{"compound": "MgHg2Se2S", "space_group": "Cmc21", "method": "hybrid DFT (HSE06)", "computed energy gap [eV]": 1.2}
{"compound": "Ga2AlTe3", "space_group": "C2/m", "method": "DFT (r2SCAN)", "formation energy from the elements [eV per atom]": -0.5}
{"compound": "orthorhombic Er₄SiTe₃", "space_group": "Cmmm", "method": "r2SCAN+rVV10", "volume per atom [Å³ per atom]": 27}
{"compound": "orthorhombic In₅Au₃Ca₂", "space_group": "Cmc2₁", "system": "(041) surface plane", "method": "r2SCAN+rVV10", "E_surf [J/m^2]": 1.0}
{"compound": "trigonal In₄Sb₂S₉", "space_group": "P-3c1", "method": "MPB, on r2SCAN with the gap of HSE06", "shortest wavelength with anomalous dispersion in a waveguide [nm]": 992}
{"compound": "tetragonal CrCuSbO₆", "space_group": "P4₂nm", "method": "r2SCAN+U", "bulk modulus [GPa]": 216}
{"compound": "cubic PbCsF₃", "space_group": "Pm-3m", "method": "Meep, on r2SCAN+rVV10 with the gap of HSE06", "ER of the wire-grid polarizer (WGP) at 248 nm [dB]": 4.6, "optical transmission through the wire-grid polarizer (WGP) at 248 nm [%]": 80}
{"compound": "Zr5Sn3", "space_group": "P63/mcm", "method": "Meep, on r2SCAN", "ER of the wire-grid polarizer (WGP) at 193 nm [dB]": 23.8, "optical transmission through the wire-grid polarizer (WGP) at 193 nm [%]": 32}
{"compound": "Ruddlesden-Popper ZrBa₂O₄", "method": "r2SCAN0", "computed energy gap [eV]": 5.8}
{"compound": "orthorhombic Ga₂InN₃", "space_group": "Cmc2₁", "method": "DFT (r2SCAN)", "bulk modulus [GPa]": 176}
{"compound": "monoclinic Sn₂P₂Se₆", "space_group": "Pc", "method": "Boltzmann equation in r2SCAN+rVV10", "coherence fraction κC/(κP + κC) at 300 K from r2SCAN BTE calculations [%]": 23.17, "ratio of maximum to minimum directional lattice thermal conductivity at 300 K from the Boltzmann transport equation with the r2SCAN functional": 1.27, "worst-direction phonon thermal conductivity kph at 300 K (Boltzmann transport, r2SCAN) [W m⁻¹ K⁻¹]": 0.52, "r2SCAN Boltzmann-equation mean phonon linewidth relative to frequency at 300 K [%]": 4.31, "isotropic average of the lattice thermal conductivity tensor at 300 K (Boltzmann transport, r2SCAN meta-GGA) [W m⁻¹ K⁻¹]": 0.60}
{"compound": "SrSmCoO4", "space_group": "I4mm", "method": "r2SCAN+U", "ε∞": 5.38, "minimum optical phonon frequency at q = 0 [cm-1]": 114, "top of the phonon spectrum at Γ with the LO–TO correction applied [cm-1]": 737, "wavenumber of the lowest infrared-active vibration [cm-1]": 114, "birefringence Δn at zero frequency": 0.758}
{"compound": "monoclinic InV₈C₄", "space_group": "C2/m", "method": "DFT (r2SCAN)", "bulk modulus [GPa]": 210}
{"compound": "Hf3Ni3Sb4", "space_group": "I-43d", "method": "DFT (r2SCAN)", "ε∞": 28.10, "minimum optical phonon frequency at q = 0 [cm-1]": 76, "top of the phonon spectrum at Γ with the LO–TO correction applied [cm-1]": 283, "average polar-mode frequency ⟨ω⟩ [cm-1]": 119}
{"compound": "Fe8Co2Si", "space_group": "C2/m", "system": "double counting: fixed, bands: r2scan, kelvin: 600", "method": "r2SCAN+DMFT at 600 K with a fixed double counting, paramagnetic, with an assumed rate for phonons", "dc resistivity ρ at T = 600 K (DMFT) [uOhm cm]": 89, "S (DMFT, 600 K) [μV/K]": -0.4}
{"compound": "cubic Pt₄ZrMg", "space_group": "F-43m", "method": "r2SCAN, with independent particles", "imaginary refractive index k of the film at 193 nm": 2.07, "film RI at 193 nm": 1.65, "layer thickness d (OD = 3, λ = 193 nm) [nm]": 52}
{"compound": "triclinic Ti₃MgLa₂Sr₂O₁₂", "space_group": "P1", "method": "DFT (r2SCAN)", "lattice thermal conductivity along the most conductive direction at 300 K (BTE, r2SCAN) [W m⁻¹ K⁻¹]": 2.59}
{"compound": "tetragonal Cd₂GeS₄", "space_group": "I-4", "method": "DFT (r2SCAN)", "crystallographic density Dx [g/cm³]": 4.22, "energy above the lowest-energy combination of other phases [meV/atom]": 13, "cohesive energy per atom [eV per atom]": 3.16}
{"compound": "tetragonal ordered AlSb₀.₅P₀.₅", "space_group": "I-42d", "method": "phonons at Γ and the response to a field (r2SCAN+rVV10)", "AMSET input static dielectric constant ε0": 10.9, "effective polar phonon frequency in energy units [meV]": 52}
{"compound": "tetragonal ordered CaTe₀.₇₅S₀.₂₅", "space_group": "P-4m2", "method": "hybrid DFT (HSE06)", "computed energy gap [eV]": 3.5}
{"compound": "tetragonal Ga₃K", "space_group": "I-4m2", "method": "DFT (r2SCAN)", "r2SCAN high-frequency relative permittivity": 25.72}
{"compound": "Sc2Nb", "space_group": "C2/m", "method": "r2SCAN, from the Fermi surface", "⟨ħω_p⟩ [eV]": 2.44}
{"compound": "tetragonal RhFe₃", "space_group": "P4/mmm", "method": "DFT (r2SCAN)", "formation energy from the elements [eV per atom]": -0.2}
{"compound": "YMn4Al8", "space_group": "I4/mmm", "method": "DFT (r2SCAN)", "crystallographic density Dx [g/cm³]": 4.33, "energy above the lowest-energy combination of other phases [meV/atom]": -9, "cohesive energy per atom [eV per atom]": 3.89, "density of states at the Fermi energy [per eV per atom]": 0.30}
{"compound": "cubic AlAgCs₂Cl₆", "space_group": "Fm-3m", "system": "(210) surface plane", "method": "DFT (r2SCAN)", "E_surf [J/m^2]": 0.2}
{"compound": "trigonal Cu₂NaTe₂", "space_group": "P-3m1", "method": "DFT (r2SCAN)", "width of the transparency window above the lowest plasmon [eV]": 0.20, "spectral width of the hyperbolic region [eV]": 0.34, "C*": 13, "L* value": 47, "a*": 9, "b*": -9}
{"compound": "triclinic CuGd₃O₆", "space_group": "P-1", "system": "temperature: 300", "method": "Boltzmann equation in r2SCAN+U", "mean fractional phonon linewidth ⟨Γ/ω⟩ at T = 300 K from r²SCAN+U [%]": 2.7, "relative contribution of phonon coherences to the lattice thermal conductivity at 300 K (BTE, r2SCAN+U) [%]": 13.45}
{"compound": "orthorhombic Mg₇SiN₆", "space_group": "Ibam", "system": "(112) surface plane", "method": "DFT (r2SCAN)", "remark": "may be polar", "E_surf [J/m^2]": 1.8}
{"compound": "trigonal Mn₂CdCl₆", "space_group": "P-31m", "method": "r2SCAN+rVV10", "volume per atom [Å³ per atom]": 23}
{"compound": "monoclinic Ti₈N₂H", "space_group": "C2/m", "method": "DFT (r2SCAN)", "r2SCAN superconducting gap anisotropy on the Fermi surface [%]": 65, "clean-limit coherence length (r2SCAN) [nm]": 159, "intrinsic London penetration depth calculated with r²SCAN [nm]": 96, "twice the first moment of the Eliashberg function α²F(ω) in r2SCAN [meV²]": 382, "ω_log (r2SCAN) [meV]": 20.1, "defect-free depairing current density jdp [MA/cm²]": 6.9}
{"compound": "orthorhombic Sc₅Ge₄", "space_group": "Pnma", "system": "(010) surface plane", "method": "DFT (r2SCAN)", "vacuum work function [eV]": 4.9}
{"compound": "triclinic SrZnCrP₂O₈", "space_group": "P-1", "method": "r2SCAN+U", "crystallographic density Dx [g/cm³]": 4.22, "energy above the lowest-energy combination of other phases [meV/atom]": 37}